LiNiCrO₄ [Imma, No. 74] by DFT (r2SCAN) → magnetization M 0.14 μB per atom
NiCo₂VS₄ [P-42m, No. 111] by DFT (r2SCAN) (remark: the magnetic order is undecided) → magnetization M 0.62 μB per atom
LiBe(CO₃)F [P6₃, No. 173] by hybrid DFT (HSE06) → magnetization M 0.00 μB per atom
YPb [Pnma, No. 62] by DFT (r2SCAN) → magnetization M 0.00 μB per atom